Formula	Space group	System	Theory	Remark	Result
Hf-Ir-Cu compound Hf4Ir3Cu	Pmm2, orthorhombic	neutral V_Ir (site 1 of 3), 32-atom supercell	TM	-	near-Fermi-level density of states (DOS, window half-width ≈ 0.4 eV) 0.655 states/eV per atom
sodium hyperoxide (001)	Pa-3, cubic	d_slab = 10.9 Å	r2SCAN+D4	doubtful: it includes the strain energy of another functional's geometry	surface energy per unit area -0.19 J/m2
Th2S2SeH2	R-3m, rhombohedral	-	rVV10	-	ΔH_f -1.53 eV per atom
gold indium antimonide Au4In2Sb	P21/m, monoclinic	neutral In_i, 28-atom supercell	DFT-HSE06	-	near-Fermi-level density of states (DOS, window half-width ≈ 0.4 eV) 0.333 states/eV per atom
Sc6WO12	R-3	Na substituting for Sc, 8.33% Na	DFT-HSE06	-	theoretical largest gap near E_F 2.278 eV; theoretical gap between the highest occupied and lowest unoccupied levels 1.685 eV; net spin magnetisation per cell 2 μB; maximum local spin moment 0.559 μB
V2MoO6	P42/mnm	-	PET-OMat-S (machine-learned potential)	doubtful: it relaxed to a cell whose proportions differ from the given one's by over 8%	elastic modulus C44 83.62 GPa; VRH Poisson's ratio 0.304
Sr5Ca2	C2/m	Ba substituting for Ca, 1 in 8	r2SCAN+D3(BJ)-ATM	doubtful: it includes the strain energy of another functional's geometry	substitution energy E_sub 0.04 eV
La-Pd-Ga compound La2PdGa	P4/mmm, tetragonal	(110) surface, d_slab = 7.7 Å	DFT-r2SCAN	-	average nearest-neighbor distance 3.112 Å; geometric slab thickness excluding atomic radii 5.195 Å; shortest interatomic distance 2.907 Å
Hf-Mn-Al compound HfMn8Al3	P3m1, trigonal	-	DFT-r2SCAN	doubtful	near-Fermi-level density of states (DOS, window half-width ≈ 0.4 eV) 0.838 states/eV per atom; electron spin polarization in an energy window around E_F -31.58 %; maximum local spin moment 3.267 μB
Ni-Au-Cu compound Ni2AuCu	P4mm, tetragonal	(110) surface, d_slab = 5.7 Å	BEEF-vdW	-	vacuum work function 5.16 eV
TaRuSi	P21/m	neutral Ru-on-Si antisite (next to 3 Ru and 6 Ta), 36-atom cell, from the pure elements	DFT-HSE06	doubtful: it includes the strain energy of another functional's geometry	formation energy 2.78 eV
francium manganese bromide FrMnBr3	P63/mmc, hexagonal	(10-10) surface, d_slab = 19.8 Å	DFT-HSE06	not the ground state	theoretical E_g 3.98 eV